We ran OFR2 on BaIrPb (P4/nmm, #129) and found that its mean atomic volume is 28.6 Å3/atom.
When MgRuCuZn (Pmmm, #47) ((001)-plane biaxial strain: +1.2%) is calculated with WC, the mean atomic volume is 13.8 Å3/atom.
We ran DFT (r2SCAN) on LuY₅Bi₆ (C2/m, #12) and found that its mean atomic volume is 31.3 Å3/atom.
When CsSbN₂ (Fd3̄m, #227) is calculated with DFT (r2SCAN), the mean atomic volume is 22.0 Å3/atom.